Simulation summary

TiLaAs2 in P4/nmm
functional: r2SCAN+rVV10
net magnetic moment: 0.0 μB per atom

FeBiSr2O6 in C2/m
functional: r2SCAN+U
net magnetic moment: 0.0 μB per atom

ZnSr2GeS5 in Pbca
functional: r2SCAN+rVV10
net magnetic moment: 0.0 μB per atom

CoLa2Sb3 in P4mm
functional: r2SCAN+rVV10
remark: the magnetic order is undecided
net magnetic moment: 0.2 μB per atom

Ga6AgAs9 in F-43m
functional: r2SCAN+rVV10
net magnetic moment: 0.0 μB per atom

In2CdGeAs4 in P-42m
functional: r2SCAN+rVV10
net magnetic moment: 0.0 μB per atom

V3Mn2Mg10O15 in Cm
functional: r2SCAN+U
net magnetic moment: 0.0 μB per atom

RuCoBaH6 in Cc
functional: r2SCANh
net magnetic moment: 0.0 μB per atom

GaSiO5B in P2_1
functional: DFT (r2SCAN)
net magnetic moment: 0.0 μB per atom

Co12Pd4N3 in I4/mmm
functional: DFT (r2SCAN)
net magnetic moment: 1.2 μB per atom

CdScCeH7 in C2/m
functional: DFT (r2SCAN)
remark: the magnetic order is undecided
net magnetic moment: 0.0 μB per atom

Sn3In4O12 in R3
functional: DFT (r2SCAN)
net magnetic moment: 0.0 μB per atom

MoNbZr2N4 in Pmn2_1
functional: DFT (r2SCAN)
net magnetic moment: 0.0 μB per atom

In5V3Sr in P4/nmm
functional: DFT (r2SCAN)
net magnetic moment: 0.0 μB per atom

RuZnF7 in Imma
functional: r2SCAN+rVV10
net magnetic moment: 0.0 μB per atom

WCu2O6 in P2_1
functional: DFT (r2SCAN)
net magnetic moment: 0.1 μB per atom

RuFeNiMgO6 in R3
functional: DFT (r2SCAN)
net magnetic moment: 0.0 μB per atom

VFe3O6 in Ibca
functional: r2SCAN+U
remark: the magnetic order is undecided
net magnetic moment: 0.3 μB per atom

MoLa3As5 in P6_3/mcm
functional: r2SCAN+rVV10
net magnetic moment: 0.2 μB per atom

Mo2MnRu3Al2 in Pn-3m
functional: DFT (r2SCAN)
net magnetic moment: 0.0 μB per atom

WO7N2 in P-1
functional: r2SCAN+rVV10
net magnetic moment: 0.0 μB per atom

MnRhO2(SeO3) in P21/c
functional: HSE06+D3
net magnetic moment: 0.5 μB per atom

Fe2MgY in P4mm
functional: DFT (r2SCAN)
remark: the magnetic order is undecided
net magnetic moment: 1.3 μB per atom

TiInF4 in Cmc2_1
functional: r2SCAN+U
net magnetic moment: 0.0 μB per atom